the Mo/Si-terminated tetragonal MoSi2(110) surface with an adsorbed SiH layer (surface cell area 1.25 nm²) was studied in rev-vdW-DF2 (remark: not checked against measurements), where its ΔEf per adsorbate at 0.8 nm^-2 vs. SiH4(g) and H2(g), mean equals -0.74 eV, its ΔEf per adsorbate at 2.4 nm^-2 vs. SiH4(g) and H2(g), mean equals -0.62 eV, its ΔEf per adsorbate at 5.6 nm^-2 vs. SiH4(g) and H2(g), mean equals -0.64 eV, its ΔEf per adsorbate at 8.0 nm^-2 vs. SiH4(g) and H2(g), mean equals -0.62 eV, its ΔEf per adsorbate at 12.0 nm^-2 vs. SiH4(g) and H2(g), mean equals -0.54 eV and its ΔEf per adsorbate at 12.8 nm^-2 vs. SiH4(g) and H2(g), mean equals -0.44 eV. PhSH adsorbed on bare Co(0001) (molecularly adsorbed at 1.19 per nm²) was studied in rev-vdW-DF2 (remark: at best metastable, as a reacted form is lower in r2SCAN+rVV10), where its shortest interfacial S-Co bond, adsorbate S to substrate Co equals 2.22 Å. Within LAK, orthorhombic SrSn [Cmcm, orthorhombic] (r²SCAN meta-GGA geometry, axes labelled b, a, c from longest to shortest) is found to have an average carrier speed at the Fermi level of 5.09 ×10⁵ m/s. Methoxo(methyl)bis(methylcyclopentadienyl)hafnium adsorbed on a full inhibitor layer of butylphosphonic acid (bound by BuPO3H2 → PC4H10O3* + ½ H2; 5.4 per nm²), less one molecule per cell, on clean W(110) (1.48 nm² supercell) was studied in rev-vdW-DF2//r2SCAN+rVV10 (remark: not checked against measurements; the reference layer relaxed to a lower form), where its molecular adsorption energy, E(surface + molecule) − E(surface) − E(molecule) equals -0.58 eV. Cu incorporated on the Ti sublattice (Cu_Ti) in anatase titanium(IV) oxide (charge +1, spin 2, about Cs symmetry, nucleus: O with 1 Cu at 2.04 Å and 2 Ti at 2.08 to 2.15 Å, 2.04 Å from the atom with the most spin) was studied in r2SCAN on HSE06 geometries (remark: a lower, rearranged state exists), where its e²qQ/h for ¹⁷O equals -11.5 MHz and its atomic spin population (Voronoi partitioning) equals 0.943 electrons. the reaction (Cp)* → cyclo[CCHCHCHCH]* + H* on Si-terminated ZrSi2(021) (axes c < a < b) was studied in harmonic transition-state theory on RPBE//rev-vdW-DF2, where its log10 kf(200 °C) in s⁻¹ equals 4.7, its log10 kf(300 °C) in s⁻¹ equals 6.2, its log10 kf(400 °C) in s⁻¹ equals 7.3 and its log10 of the backward rate constant in site⁻¹ s⁻¹ at 300 °C and unit coverages equals 2.9. Within HSE06 on r2SCAN geometries, a Zn atom (bonded to 4 O at 1.90 to 2.14 Å) in amorphous oxide with a metal composition of In:Ga:Zn = 1:3:6 (quenched, defect-free, sample ID 4) (remark: such values missed their lab check; a learned potential made the glass) is found to have a ⁶⁷Zn quadrupolar coupling constant C_Q of 27.4 MHz. Within RPBE, the asymmetric 32° (-3 -2 3)/(-1 -3 8) GB in θ-phase CuAl2 (remark: not checked against measurements; sensitive to the k-points) is found to have a grain boundary energy of 0.39 J/m^2. the perovskite polymorph of BaTiO3 ((001)-oriented film under -3% biaxial strain, space group P4mm) was studied in r2SCAN+rVV10 (remark: not checked against measurements), where its strain-induced energy change ΔE from the zero-stress state equals 59.9 meV per formula unit and its mean in-plane stress σ∥ (tension positive) equals -6.4 GPa. a single Si vacancy on TaSi2(11-20) (C40 phase, Si/Ta termination) (unreconstructed, termination with the lowest surface energy) was studied in r2SCAN (remark: this method missed its lab check on pure metals' adatoms; its lowest form is Si vacancy plus Si on Ta's site plus Ta on Si's site; this ideal face wouldn't be stable in equilibrium), where its diffusion barrier Em along [001] equals 1.93 eV, its Ea of diffusion ∥ [001], formation energy included, stoichiometric crystal at 300 °C equals 3.15 eV, its migration energy in the [001] direction referenced to the lowest metastable state on the path equals 1.59 eV, its migration energy Em for motion across [001] equals 1.65 eV, its total activation energy of diffusion (E_form + E_mig), direction perpendicular to [001], stoichiometric crystal at 300 °C equals 2.87 eV and its barrier height for diffusion across [001] (lowest metastable state on the path taken as zero) equals 1.31 eV. the gas-phase reaction ZnMe(OEt) → ZnMe(OH) + C2H4 was studied in CCSD(T)//PBE0-D3(BJ) (remark: not checked against measurements), where its enthalpy of reaction at 298 K equals 45.8 kJ mol⁻¹. AlN (wurtzite), B content 8.33% of cation sites ((0001) growth plane, 0% biaxial strain, disorder represented by a single quasi-random Al44B4N48 supercell) was studied in r2SCAN+rVV10 (remark: not checked against measurements), where its unit-cell parameter a equals 3.061 Å and its cell length c equals 4.906 Å.